Compound; Symmetry; System; Method; Remark; Result
Ce2YScO6; P3m1; +1.5% shear strain between [0001] and [1-100]; DFT (PBEsol); -; "mean nearest-neighbor separation 2.227 Å; shortest O–neighbor distance in the first coordination shell 2.021 Å; maximum first-shell O–neighbour separation r_max 3.036 Å"
disilver sulfide; Cmcm, #63; +2.4% (100) biaxial strain, out-of-plane dimension fixed; DFT (PBEsol); -; "mean nearest-neighbor separation 2.418 Å; shortest Ag–neighbor distance in the first coordination shell 2.379 Å; maximum first-shell Ag–neighbour separation r_max 2.650 Å"
dihafnium silicide; R-3m, #166; with the lattice vectors of Ti2Si; DFT (PBE); -; "mean nearest-neighbor separation 2.472 Å; average Hf-site bond length (3 nearest neighbors) 2.472 Å"
Pb2Sn2S3Se; Pm, #6; +3% [010]/[100] shear strain; DFT (PBEsol); -; "mean nearest-neighbor separation 2.855 Å; shortest Sn–neighbor distance in the first coordination shell 2.785 Å; maximum first-shell Sn–neighbour separation r_max 3.028 Å"
nickelous oxide; -; two-dimensional structure, with the lattice vectors of SnO; DFT (PBEsol); doubtful; "mean nearest-neighbor separation 1.905 Å; vertical distance between the top and bottom atoms 0.462 Å; average Ni-site bond length (4 nearest neighbors) 1.905 Å"
TaNbW2Se8; Pmm2, #25; +1.6% (010) biaxial strain, out-of-plane dimension fixed; rev-vdW-DF2; -; "mean nearest-neighbor separation 2.583 Å; shortest Ta–neighbor distance in the first coordination shell 2.585 Å; maximum first-shell Ta–neighbour separation r_max 2.607 Å"
IrCuAl; P3m1, #156; with the lattice vectors of CoCuAl; DFT (PBEsol); -; "mean nearest-neighbor separation 2.459 Å; average Ir-site bond length (12 nearest neighbors) 2.584 Å"
Co3NiGeSi3; Pm, #6; with the lattice vectors of Pt3NiGeSi3; DFT (PBEsol); -; "mean nearest-neighbor separation 2.385 Å; average Co-site bond length (10 nearest neighbors) 2.637 Å"